{"formula": "CrTaTe4", "sg": "P2/m", "xc": "rev-vdW-DF2", "mean distance from the Cr site to its 6 nearest neighbours [Å]": 2.715}
{"formula": "CrReS4", "sg": "#10", "xc": "DFT (PBEsol)", "mean distance from the Cr site to its 6 nearest neighbours [Å]": 2.262}
{"formula": "CrPS3", "sg": "#12", "xc": "rVV10", "mean distance from the Cr site to its 6 nearest neighbours [Å]": 2.434}
{"formula": "CrSe2O6", "sg": "#14", "xc": "DFT (PBE)", "mean distance from the Cr site to its 6 nearest neighbours [Å]": 1.923}